First-principles data

Within r²SCAN, cadmium interstitial migration in NV (space group P-6m2, no. 187) (remark: not checked against measurements) is found to have a migration energy in the (001) plane of 1.45 eV, an upper bound on the migration barrier for three-dimensional diffusion of 1.74 eV and a formation energy of the highest transition state for Cd migration, referenced to bulk Cd of 17.42 eV.